Crystal; Space group; System; Theory; Remark; Workfunction [eV]; experiment
BaZn3Ga; I4mm; (100) surface, 9.0 Å film; r2SCAN meta-GGA; -; 3.41; -
Mg6PtAg2; P-3m1; (10-11) surface, 14.7 Å film; WC; -; 2.85; -
V₂MnPd₈ (001) surface; C2/m, #12; 11.7 Å film; HSE06 hybrid DFT; doubtful: the cells may be in different spin or electronic states, so their differences needn't come from the stated change; 4.33; -
Au₅Cu; -; (100)-oriented film, about 10 Å thick; GGA-PBEsol; -; 5.04; -
SrGaP (110) surface; Pnma, #62; 7.7 Å film; GGA-PBEsol; -; 3.13; -
LaYPt2; Amm2; (010) surface, 7.6 Å film; HISS; -; 3.15; -
HfAuCuZn (110) surface; F4̄3m, #216; 6.7 Å film; r2SCAN meta-GGA; -; 4.25; -
Sc₆Rh₅Ge (001) surface; Immm, #71; 20.5 Å film; r2SCAN+rVV10; -; 3.88; -
fcc Ir; Fm-3m; (311) surface, 3.5 Å film; DFT-LDA; -; 5.22; Ir (fcc (A1), Fm-3m): work function 5.4 eV
Pd4Ge; Cmmm; (100) surface, 4.0 Å film; mBEEF; -; 4.86; -
ScZrIn (100) surface; I4mm, #107; 6.6 Å film; HSE06 hybrid DFT; -; 3.32; -
Co₂Ag₂Cu (001) surface; C2/m, #12; 5.5 Å film; HSE06 hybrid DFT; doubtful; 4.25; -
Ti₃Sn (110) surface; Cmcm, #63; 5.0 Å film; GGA-PBEsol; -; 4.48; -
ScHf₅C₆ (010) surface; C2/m, #12; 14.7 Å film; GGA-PBEsol; -; 3.83; -
CrMnRuAs (110) surface; F4̄3m, #216; 8.3 Å film; BEEF-vdW; -; 4.53; -
AuNiBi₂ (101̄0) surface; P3̄m1, #164; 11.3 Å film; r2SCAN+rVV10; -; 4.24; -